When Sr5Ca (space group P-62m, no. 189) is calculated with hybrid DFT (HSE06), the density of states within about 0.4 eV of the Fermi level is 1.228 states/eV per atom.
We ran vdW-DF2 on In4Sn5 (space group I4/mmm, no. 139) (remark: doubtful) and found that its density of states within about 0.4 eV of the Fermi level is 0.465 states/eV per atom.